Calculations on a $\mathrm{Na_{Ta}}$ center in M'-yttrium orthotantalate (25% Na doping) with DD-r2SCANH yield a calculated gap between filled and empty levels of 3.432 eV, a net spin moment of the cell of 4 μB and a largest spin moment on one atom of 0.848 μB.